Simulation summary

PET-MAD-S 1.6 (machine-learned potential) run on orthorhombic ZrSiO4 [Cmmm] finished: frequency of the lowest Γ-point optical mode (negative values denote imaginary frequencies) = 146.4 cm-1
DFT (PBE) run on B2 AlNi, (111) biaxial strain, ε = +4.5% finished: frequency of the lowest Γ-point optical mode (negative values denote imaginary frequencies) = 219.6 cm-1
PET-OMat-S (machine-learned potential) run on cubic Na2TlIn [F-43m] finished: frequency of the lowest Γ-point optical mode (negative values denote imaginary frequencies) = 63.04 cm-1
r2SCAN meta-GGA run on cubic ZrCoSb [F-43m], using the ZrCoBi cell parameters finished: frequency of the lowest Γ-point optical mode (negative values denote imaginary frequencies) = 185.2 cm-1